DFT results

formula	system	method	remark	result
amorphous InGaZnO_x (In/Ga/Zn molar ratio 2/1/3)	O atom (bonded to 1 In, 1 Ga and 2 Zn; 3.12 Å from the defect) at interstitial H (charge +1; as a hydroxyl; nearest metals Ga at 2.2 Å, Zn at 2.4 Å, Zn at 2.6 Å, Ga at 2.9 Å and In at 2.9 Å)	r²SCAN	such values missed their lab check; a learned potential made the glass; the sign means little, as η is near 1	¹⁷O quadrupole coupling C_Q (eQV_zz/h) 1.35 MHz; quadrupolar asymmetry 0.98
amorphous Ga-Zn-O with Ga:Zn = 5:1	O atom (bonded to 2 Ga and 1 Zn; 2.75 Å from the defect) at an O vacancy holding two H (charge 0; as two H on metals; the missing O was bonded to 3 Ga; nearest metals Ga at 1.7 Å, Ga at 1.9 Å, Ga at 2.0 Å, Ga at 3.2 Å and Zn at 3.2 Å)	r²SCAN	such values missed their lab check; a learned potential made the glass; includes a lasting rearrangement of the glass	¹⁷O quadrupole coupling C_Q (eQV_zz/h) -5.45 MHz; quadrupolar asymmetry 0.79
amorphous InGaZnO_x (In/Ga/Zn molar ratio 3/1/1)	O atom (bonded to 3 In and 1 Ga; 3.24 Å from the defect) at an O vacancy holding one H (charge +1; as H on metal; the missing O was bonded to 4 In; nearest metals In at 2.1 Å, In at 2.2 Å, In at 2.6 Å, In at 2.6 Å and In at 3.7 Å)	HSE06 on r²SCAN geometries	such values missed their lab check; a learned potential made the glass; the sign means little, as η is near 1	¹⁷O quadrupole coupling C_Q (eQV_zz/h) -1.79 MHz
amorphous InGaZnO_x (In/Ga/Zn molar ratio 2/3/1)	O atom (bonded to 2 Ga and 1 Zn; 3.16 Å from the defect) at an O vacancy (charge +2; the missing O was bonded to 1 In, 2 Ga and 1 Zn; nearest metals Zn at 2.2 Å, Ga at 2.3 Å, Ga at 2.3 Å, In at 2.5 Å and Ga at 3.3 Å)	LAK on r²SCAN geometries	such values missed their lab check; a learned potential made the glass; includes a lasting rearrangement of the glass	¹⁷O quadrupole coupling C_Q (eQV_zz/h) 5.16 MHz